Crystal  Space group  Case  Functional  Remark  CBM effective mass [m0]
tetragonal yttrium indium nitride (YInN<sub>2</sub>)  P-4m2, tetragonal  -  PBE  -  0.21
zinc-blende Si<sub>0.5</sub>Ge<sub>0.5</sub>  -  -1% biaxial strain in the (001) plane  LDA  -  0.25
cristobalite-like GeSe<sub>2</sub>  I-42d, tetragonal  -  PBEsol+SOC  -  0.55
TiSiC2  P3m1  +2% uniaxial strain along [0001]  GLLB-SC  doubtful  0.38